Task: estimate the r2SCAN+rVV10 result for the (11-20) Ni3Cu3Al2 surface [R-3m, #166] (thickness t = 4.1 Å).
Answer: electronic density of states near the Fermi level (within about 0.2 eV) 0.719 states/eV per atom

Q: What does PBE give for the (010) TiMoP2 surface [Imm2, #44] (thickness t = 6.6 Å)?
A: The electronic density of states near the Fermi level (within about 0.2 eV) is 0.750 states/eV per atom.